Simulation summary

Task: estimate the r²SCAN result for the H interstitial (H$_\text{i}$) in Sr$_{3}$Ag$_{2}$Ga$_{9}$ (space group Immm).
Answer: binding energy of one added H atom -0.24 eV, volume that one added H atom takes up 5.3 Å³ and change of the cell's net moment with one H atom added 0.00 μB

When FeO (cubic, Fm-3m) is measured, the shear modulus is 46.8 GPa (single crystal, isotropic average, zero-pressure intercept of linear fit below 4.7 GPa, GHz ultrasonic interferometry).
Task: estimate the r²SCAN+U result for FeO (space group I$\bar{4}$m2).
Answer: shear modulus 29 GPa and Young's modulus 80 GPa

Q: What does r²SCAN give for WMo$_{2}$Ni$_{3}$Pd$_{3}$ (space group Pmmm)?
A: The volume is 13 Å³/atom.

Task: estimate the r²SCAN result for Ca2TaSbO7 (space group Imma).
Answer: density 5.79 g/cm³, energy above competing phases 11 meV/atom and cohesive energy 5.97 eV/atom